We ran rev-vdW-DF2 on the reaction Si2H6* + I* → SiH3SiH2* + HI* on Si-terminated tetragonal MoSi2(112) precovered with 5.6 I per nm² (1.24 nm² cell) (remark: the surface itself rearranges; the layer rearranges into a higher form than its reference, and a lower one may exist; the search may have missed a lower arrangement of the layer) and found that its Si-H distance in the transition state (breaking bond) is 1.98 Å, its H-I distance in the transition state (forming bond) is 1.89 Å, its magnitude of the transition state's imaginary frequency (rigid slab) is 441 cm-1, its net Bader charge on the adsorbate in the transition state is -0.09 e and its zero-point correction to the forward barrier is -0.12 eV.
When the reaction Si2H6* → SiH3SiH2* + H* on Si-terminated MnP-type RhSi(011) (axes b < a < c) precovered with 10.1 F per nm² (1.58 nm² cell) is calculated with rev-vdW-DF2 (remark: the layer has a lower arrangement that the search missed; the surface itself rearranges; the layer rearranges into a lower form than its reference; may include a further rebuilding of the surface; the barrier may be too low, as DFT didn't follow the whole path), the Si-H distance in the transition state (breaking bond) is 1.76 Å, the magnitude of the transition state's imaginary frequency (rigid slab) is 85 cm-1, the net Bader charge on the adsorbate in the transition state is 0.28 e and the zero-point correction to the forward barrier is -0.04 eV.
We ran rev-vdW-DF2 on the elementary step SiH2I2* → SiHI2* + H* on the Si termination of CoSi2(111) at 6.3 nm⁻² I precoverage (lateral cell area: 1.12 nm²) (remark: the layer has a lower arrangement that the search missed) and found that its Si-H distance in the transition state (breaking bond) is 2.01 Å, its magnitude of the transition state's imaginary frequency (rigid slab) is 982 cm-1, its net Bader charge on the adsorbate in the transition state is -0.43 e and its zero-point correction to the forward barrier is -0.13 eV.
We ran rev-vdW-DF2 on SiH3Cl* → SiH2Cl* + H* over Si-terminated NbSi2(10-12) in the presence of 3.9 N(CH3)2 per nm² (lateral cell area: 1.53 nm²) (remark: the layer rearranges into a higher form than its reference, and a lower one may exist) and found that its Si-H distance in the transition state (breaking bond) is 1.96 Å, its magnitude of the transition state's imaginary frequency (rigid slab) is 349 cm-1, its net Bader charge on the adsorbate in the transition state is -0.80 e and its zero-point correction to the forward barrier is -0.09 eV.